[r2SCAN+rVV10] non-crystalline GeSe, reaction Ge-Se + CH3OH → Ge-OCH3 + H-Se of one molecule with one Ge-Se bond, at one 2.4 Å bond picked as typical, with the attacked Ge bonded to 2 Se and 2 Ge, and the leaving Se to 2 Ge at an angle of 96° to the bond, with the molecule beside it, before it reacts (remark: a learned potential made the glass): QTAIM charge of the attacked Ge center = 0.44 e, q_Bader(leaving Se) = -0.51 e, atoms-in-molecules (AIM) net charge of the molecule's oxygen = -1.21 e, partial charge (Bader) on the transferred H = 0.60 e